Computed values

Compound  Space group  Functional  Remark  Result
NaPrMn₂Se₄  Imma  DFT (r2SCAN)  4f moments left out  maximum local magnetic moment 4.47 μB; volume magnetization μ_0M 0.00 T; energy by which FM order is favored over the best competing order -7 meV per magnetic atom
Bi2FeAlO6  C2/m  DFT (PBEsol)  -  maximum local magnetic moment 3.39 μB; volume magnetization μ_0M 0.00 T; energy by which FM order is favored over the best competing order -270 meV per magnetic atom
Rb₂FeI₄  P2₁/m  r2SCAN+rVV10  -  maximum local magnetic moment 3.41 μB; volume magnetization μ_0M 0.00 T; energy by which FM order is favored over the best competing order -4 meV per magnetic atom
ThOsBr  P6₃/mmc  r2SCAN+rVV10  -  maximum local magnetic moment 0.19 μB; volume magnetization μ_0M 0.08 T; modulus of the electron spin polarization P(E_F) 15 %; energy by which FM order is favored over the best competing order 6 meV per magnetic atom